First-principles data

DFT (PBEsol) predicts that AuSrAs (P-6m2) (-1.2% biaxial strain in the (0001) plane) has a cell volume per atom of 24.0 Å^3/atom.

DFT (PBEsol) predicts that Ta5WCo4 (P4/mmm) (at 3 GPa) has a cell volume per atom of 14.2 Å^3/atom.

PET-MAD-S 1.6 (machine-learned potential) gives Al3B2N3As2 (R3m) a cell volume per atom of 12.6 Å^3/atom.

DFT (PBEsol) predicts that Zn3Cu2PdSc2Hf (Amm2) (-1.5% biaxial strain in the (001) plane) has a cell volume per atom of 15.7 Å^3/atom.

HSE06+D3(BJ) predicts that Zn2CuPdCa4 (P-6m2) has a cell volume per atom of 26.6 Å^3/atom.

r2SCAN meta-GGA predicts that LaIn5Sr4 (P4/mmm) has a cell volume per atom of 32.9 Å^3/atom.

r2SCAN meta-GGA gives delafossite CoPdO2 (+1% uniaxial strain along [0001]) a cell volume per atom of 10.3 Å^3/atom.

r2SCAN meta-GGA gives ordered EuS0.5Te0.5 (P4/mmm) (+1% uniaxial strain along [100]) a cell volume per atom of 30.6 Å^3/atom.

r2SCAN0 predicts that Hg3Mg3Se4Te2 (P3m1) (at 3 GPa) has a cell volume per atom of 27.9 Å^3/atom.

DFT (PBEsol) gives Zr5TaSi4 (P4/m) a cell volume per atom of 17.7 Å^3/atom.

SG4 gives TlNO2 (P3_121) (+1.2% biaxial strain in the (0001) plane) a cell volume per atom of 16.5 Å^3/atom.

DFT (PBEsol) gives A15 CoV3 (-2% uniaxial strain along [001]) a cell volume per atom of 12.0 Å^3/atom.